DFT results

r2SCAN predicts that Li on Ga's site in wurtzite GaN (P63mc) (charge -2, C3v symmetry, atom: the defect's Li, with 4 N as neighbours) has a largest wavenumber from the one-atom partial Hessian (rest of the lattice frozen) of 479 cm^-1, a single-atom vibrational frequency along the axis of intermediate stiffness with all other atoms frozen of 478 cm^-1 and a single-atom vibrational frequency in the softest direction with all other atoms frozen of 460 cm^-1.